DFT results

compound  symmetry  functional  formation energy [eV atom⁻¹]
KLiS$_2$  P6$_3$/mmc  PBEsol  -0.92